Computed values

compound; symmetry; case; functional; remark; result
orthorhombic PtPdGeSi; Pmn2_1; uniaxial strain ε = +2% along [001]; DFT (PBE); -; "largest Si–ligand distance in the first coordination shell 2.627 angstrom; ⟨ε_⊥⟩ -0.692 %"
monoclinic indium gallium yttrium nitride In2GaYN4; Pm; uniaxial strain ε = +1% along [001]; GW (G₀W₀@PBE); -; calculated E_g^dir 1.197 eV
hexagonal niobium molybdenum rhenium sulfide NbMo2ReS8; P-6m2; -; PET-OMat-S (machine-learned potential); doubtful: it includes the strain energy of another functional's geometry; heat of formation -0.74 eV/atom
rhombohedral vanadium telluride V2Te3; R-3; ε_biax = +1% in the (0001) plane; DFT (PBE); -; "a-axis length 6.923 angstrom; c-axis lattice parameter 18.30 angstrom; D_calc 6.357 g cm⁻³; mean NN distance 2.761 angstrom; minimum first-shell distance around V 2.759 angstrom; largest V–ligand distance in the first coordination shell 3.065 angstrom"
fluorite-type CoSi2; Fm-3m; +0.8% biaxial strain in the (001) plane; rev-vdW-DF2; -; "average DOS within approximately ±0.2 eV of the Fermi level 0.356 states/eV per atom; ⟨v_F⟩ 7.237 10⁵ m/s; E(ε) − E(0) 1.045 meV per atom; mean in-plane stress (negative in compression) 1.658 GPa"
cubic intermetallic Mg2TlGa; F-43m; -; r2SCAN meta-GGA; -; "D_calc 5.938 g cm⁻³; mean NN distance 3.083 angstrom; a-axis length 7.120 angstrom; mean Ga-site bond distance (CN = 8) 3.083 angstrom"
trigonal intermetallic TiMo2AlCo8; P3m1; -; SevenNet-l3i5 (machine-learned potential); -; incompressibility 218 GPa
trigonal B2Al4N3Sb3; P3m1; -; r2SCAN meta-GGA; -; average DOS within approximately ±0.4 eV of the Fermi level 0.243 states/eV per atom
trigonal ordered In0.75Ga0.25N; P3m1; -; r2SCAN meta-GGA; -; V/N 14.6 Å^3/atom
hexagonal lanthanum iridium silicide LaIr3Si2; P6/mmm; -; WC; -; average DOS within approximately ±0.2 eV of the Fermi level 0.318 states/eV per atom
Zr3AlC2 MAX phase; P63/mmc; -; DFT (PBE); -; heat of formation -0.82 eV/atom
SrAgAs; P63/mmc; -; DFT (PBE); -; frequency of the lowest Γ-point optical mode (negative values denote imaginary frequencies) 50.07 cm^-1
CaPd2; Fd-3m; on the lattice of CaAl2; DFT-LDA; -; average DOS within approximately ±0.2 eV of the Fermi level 0.594 states/eV per atom
MnCo7; P4/mmm; -2.4% biaxial strain in the (001) plane; DFT (PBEsol); -; V/N 10.2 Å^3/atom
Al2AsSb; P-4m2; -; TPSS; -; m_e* 0.15 m0
monoclinic ordered ZnZr0.5Ti0.5O3; C2/m; ε_biax = -2% in the (001) plane; DFT (PBE); -; "a-axis length 12.44 angstrom; unit-cell parameter b 3.104 angstrom; c-axis lattice parameter 6.775 angstrom; D_calc 4.859 g cm⁻³; mean NN distance 1.954 angstrom; minimum first-shell distance around O 1.899 angstrom"
hexagonal barium magnesium sulfide Ba2MgS3; P-6; -; DFT (PBE); -; V/N 37.5 Å^3/atom
Heusler Ni2MnSn; Fm-3m; -2.25% biaxial (111) strain at constant perpendicular cell length; DFT (PBEsol); -; calculated energy gap 0.00 eV
monoclinic Pb4SOSeTe; Pm; -; rev-vdW-DF2; -; calculated E_g^dir 0.934 eV
MoSiC2; R3m; -; r2SCAN meta-GGA; -; "average DOS within approximately ±0.2 eV of the Fermi level 0.365 states/eV per atom; ⟨v_F⟩ 3.177 10⁵ m/s"
SnSi2Ge3; P3m1; +1% uniaxial strain along [0001]; DFT-LDA; -; "a-axis length 4.010 angstrom; c-axis lattice parameter 9.961 angstrom; D_calc 4.701 g cm⁻³; mean NN distance 2.421 angstrom; minimum first-shell distance around Ge 2.376 angstrom; largest Ge–ligand distance in the first coordination shell 2.631 angstrom"
In3GaO6; R3; -2% biaxial strain in the (0001) plane; DFT (PBE); -; out-of-plane strain normal to (0001) 1.908 %
trigonal lanthanum yttrium lutetium oxide La2YLuO6; P3m1; P3m1 site ordering, fraction of unlike pairs = 40%; BLYP; doubtful: it includes the strain energy of another functional's geometry; energy measured from that of the P3m1 ordering with an unlike-pair fraction of 20% -18.24 meV per atom
rhombohedral In3B2As2Sb3; R3m; -; DFT (PBE); -; V/N 26.8 Å^3/atom